Computed values

We ran r2SCAN+rVV10 on a Ba2MgWO6(110) [Fm-3m]/AlInP2(112) [P-4m2] [zincblende (110)] stack and found that its work of separation W_sep is 0.96 J/m², its shortest interfacial contact distance is 1.80 Å and its interface dipole is -1.54 eV.

When a Zn(0001) coating on ThO2(111) (fluorite structure) is calculated with r2SCAN+rVV10 with HSE06 band edges, the Schottky barrier Φn is 2.32 eV.

When the In0.8125Al0.1875P/InAs0.75P0.25 heterojunction grown on In0.5625Al0.4375As(001) is calculated with HSE06 + spin-orbit coupling, the conduction-band edge of InAs0.75P0.25 above that of In0.8125Al0.1875P is -0.600 eV, the valence-band edge of In0.8125Al0.1875P above that of InAs0.75P0.25 is -0.472 eV, the calculated band gap of In0.8125Al0.1875P is 1.640 eV and the calculated band gap of InAs0.75P0.25 is 0.568 eV.

When a Zr(10-10) [P6_3/mmc]/SrAu2O4(100) [I4_1/a] stack is calculated with r2SCAN+rVV10 (remark: this method failed a lab check: work of separation), the work of separation W_sep is 7.75 J/m².

When a SiGe(110) [F-43m]/SiO2(100) [P4_12_12] stack is calculated with r2SCAN+rVV10, the shortest interfacial contact distance is 1.67 Å.

When the KNb0.75Sb0.25O3/SrHfO3 heterojunction grown on PrScO3(001) is calculated with a dielectric-dependent hybrid + spin-orbit coupling (remark: this method failed a lab check: barrier for electrons), the conduction-band edge of SrHfO3 above that of KNb0.75Sb0.25O3 is 3.005 eV.

When amorphous Si0.9Ge0.1O2/4H-SiC is calculated with r2SCAN with hybrid band edges (remark: a learned potential made the glass), the valence-edge offset (barrier for holes) is 3.489 eV.

When amorphous B2O3/4H-SiC is calculated with r2SCAN with hybrid band edges (remark: a learned potential made the glass), the valence-edge offset (barrier for holes) is 3.609 eV.

When a KErTe2(0001) [R-3m]/MoSe2(0001) [P6_3/mmc] stack is calculated with r2SCAN+rVV10, the work of separation W_sep is 0.31 J/m², the shortest interfacial contact distance is 3.27 Å and the interface dipole is -2.49 eV.

We ran hybrid DFT (HSE06) on Si(100) [Fd-3m] on Ge(100) [Fd-3m], lattice match 2 (remark: this method missed its lab check) and found that its conduction-band edge of Si above that of Ge is -0.38 eV. Experiment gives the interface of Ge with Si a conduction band offset of 0.16 eV (Si's edge is the higher, average over several interfaces, amorphous or crystalline overlayers, photoemission).

When a CoS2(100) [Pa-3]/NiSi2(110) [Fm-3m] stack is calculated with r2SCAN+rVV10, the work of separation W_sep is 0.90 J/m², the shortest interfacial contact distance is 2.20 Å and the Φ(CoS2) − Φ(NiSi2) is 0.16 eV.

When a Rh(111) coating on TiAl-terminated Ti3AlC(111) (antiperovskite structure) is calculated with r2SCAN+rVV10, the interfacial distance is 2.02 Å.

When GaAs(110) with a MgAu overlayer is calculated with r2SCAN with HSE06 band edges (remark: this method failed its lab check), the Schottky barrier Φn is 0.73 eV and the Schottky barrier Φp is 0.49 eV.

We ran r2SCAN+rVV10 on a CuAlS2(101) [I-42d]/CuGaS2(101) [I-42d] stack, lattice match 3 and found that its ideal work of separation is 0.62 J/m², its shortest interfacial contact distance is 2.17 Å and its interface dipole is 0.03 eV.

When amorphous SiO2/largely crystalline HfO2 with a mixed oxide layer of 75% Ac and 25% Y is calculated with r2SCAN with HSE06's opening (remark: a learned potential made the glass), the calculated slab bandgap is 4.753 eV.

When c-BN(001) with a Be4B overlayer is calculated with DFT (r2SCAN), the interfacial energy per unit area (γ_int) is 3.42 J/m².

When F-43m GaN(110) on Pnma SnSe(100) is calculated with r2SCAN+rVV10 with HSE06 band edges, the valence-band edge of GaN above that of SnSe is -1.48 eV and the conduction-band edge of GaN above that of SnSe is 0.54 eV.

We ran DFT (r2SCAN) on N-terminated diamond(110) with a TiSi overlayer and found that its interfacial energy per unit area (γ_int) is 4.51 J/m².

We ran DFT (r2SCAN) on amorphous Pr0.7Ba0.3O0.82N0.35 on GaN (remark: a learned potential made the glass) and found that its ρ (insulator) is 5.534 g/cm3 and its insulator's high-frequency relative permittivity ε∞ is 4.687.

When InP(110) with an Ag overlayer is calculated with DFT (r2SCAN), the interfacial energy per unit area (γ_int) is 0.81 J/m².

We ran r2SCAN+rVV10 with dielectric-dependent hybrid r2SCAN band edges on F-43m CdS(110) on I-42d CuAlTe2(110) and found that its valence-band edge of CdS above that of CuAlTe2 is -1.73 eV.

When InN(10-10) [P6_3mc] on ZnO(11-20) [P6_3mc] is calculated with r2SCAN+rVV10 with HSE06 band edges, the valence-band edge of InN above that of ZnO is 0.95 eV and the conduction-band edge of InN above that of ZnO is -0.89 eV. In the lab, the interface of InN with ZnO shows a valence band offset of 0.82 eV (in size, (0001) face, photoemission) and a conduction band offset of 1.85 eV (in size, (0001) face, photoemission).

We ran r2SCAN+rVV10 on a Ta2Se3(10-1) [P2_1/m]/AlN(11-20) [P6_3mc] stack and found that its shortest interfacial contact distance is 2.73 Å and its interface dipole is -0.09 eV.

When a Ti3B4(001) [Immm]/WC(10-10) [P-6m2] stack is calculated with r2SCAN+rVV10, the work of separation W_sep is 4.22 J/m², the shortest interfacial contact distance is 1.72 Å and the Φ(Ti3B4) − Φ(WC) is -1.77 eV.

When monolayer MoTe2 on Hf(10-10) is calculated with r2SCAN+rVV10 with HSE06 band edges (remark: this method failed a lab check: a barrier's change between two contacts, against spectra), the Schottky barrier Φn is 0.747 eV and the Schottky barrier Φp is 0.629 eV.

We ran r2SCAN with HSE06 band edges on TaSi2 on InAlP2(001) (remark: this method failed a lab check: a barrier's change between two contacts on one III–V crystal; this method failed a lab check: a barrier's change between two nitrides or other such compounds on Si or Ge) and found that its Schottky barrier Φn is 1.01 eV and its Schottky barrier Φp is 1.22 eV.

We ran r2SCAN+rVV10 on a CuZn(110) coating on OsB2(110) (ruthenium diboride structure) and found that its work of separation W_sep is 3.04 J/m², its Wad (capped at 2γ_metal) is 3.04 J/m², its contact angle is 28 degrees and its interfacial distance is 1.75 Å.

We ran r2SCAN+rVV10 with HSE06 band edges on a NbAs(103) [I4_1md] contact on Mg3BN3(10-10) [P6_3/mmc] (remark: this method failed a lab check: a barrier's change between two metals on one substrate) and found that its Schottky barrier Φn is 1.26 eV and its Schottky barrier Φp is 1.31 eV.

When amorphous Si0.8In0.2O1.16N0.5/4H-SiC is calculated with DFT (r2SCAN) (remark: a learned potential made the glass), the ρ (insulator) is 3.152 g/cm3 and the insulator's high-frequency relative permittivity ε∞ is 2.865.

When amorphous Sm0.6Hf0.4O1.7/4H-SiC is calculated with r2SCAN with hybrid band edges (remark: a learned potential made the glass; 4f levels left out), the valence-edge offset (barrier for holes) is 2.27 eV.

When amorphous Ta0.6La0.4O2.1/AlGaAs2 is calculated with DFT (r2SCAN) (remark: a learned potential made the glass; this method failed its lab check), the ρ (insulator) is 6.971 g/cm3 and the insulator's high-frequency relative permittivity ε∞ is 3.985.

When La2Zr2O7(110) [Fd-3m] on Te(10-10) [P3_121] is calculated with r2SCAN+rVV10 with HSE06 band edges, the valence-band edge of La2Zr2O7 above that of Te is -2.07 eV and the conduction-band edge of La2Zr2O7 above that of Te is 3.06 eV.